Simulation summary

AgGeP (#160)
functional: PET-OMAD-S (machine-learned potential)
volume: 21.6 Å³ per atom